With r2SCAN+D4, we obtain for Ga3Al2As4P in R3m a harmonic average of the effective mass of holes over crystal directions of 0.210 m0.
Calculations on ZnBeS2 in P3m1 with PBEsol yield a harmonic average of the effective mass of holes over crystal directions of 0.547 m0.
With PBE+D3(BJ), we obtain for B4N3P in R-3m (applied [1-100]–[11-20] shear of +4.5%) (remark: doubtful) a harmonic average of the effective mass of holes over crystal directions of 1.052 m0.
Calculations on GeSi3O8 in Pmmm (-1.5% uniaxial strain along [001], other dimensions held) with PBEsol yield a harmonic average of the effective mass of holes over crystal directions of 1.221 m0, a strain energy of 3.752 meV/atom and an axial stress under uniaxial loading (tensile positive) of -9.239 GPa.